Simulation summary

| compound | space group | theory | remark | result |
|---|---|---|---|---|
| orthorhombic K₃Cu₂O₄ | Cmcm, #63 | r2SCAN | - | distance between the nearest copper and oxygen atoms 1.84 Å; distance between the nearest potassium and oxygen atoms 2.61 Å |
| Zr5Ru | C2/m | r2SCAN | metallic, and in good metals electrons carry most of the heat | ratio of bulk to shear moduli (K/G) 2.10; speed of longitudinal sound waves 4.81 km s⁻¹; transverse elastic wave velocity vt 2.60 km s⁻¹; Debye velocity 2.90 km s⁻¹; T_Debye 312 K; minimum lattice thermal conductivity 0.73 W/mK |
| tetragonal Sc₄HfRu | P4/mmm, #123 | r2SCAN | - | C11 163 GPa; C12 33.7 GPa; C13 51.3 GPa; C33 98.7 GPa; C44 42.4 GPa; C66 20.4 GPa |
| tetragonal Ba₅Zn₄Ga | P4/mmm, #123 | r2SCAN | - | volume per atom 34 A^3/atom |